First-principles data

MnGa$_2$TeSe$_3$ (No. 1) | r2SCAN+rVV10 | C$_{24}$ -4.3 GPa | C$_{25}$ -1.6 GPa | C$_{26}$ 1.7 GPa | C$_{34}$ -2.8 GPa | C$_{35}$ -3.8 GPa | C$_{36}$ 0.5 GPa
Hf$_4$GaN$_2$ (No. 63) | DFT (r2SCAN) | absolute value of eQV_zz/h at the nitrogen nucleus 0.650 MHz | highest N NQR frequency 0.614 MHz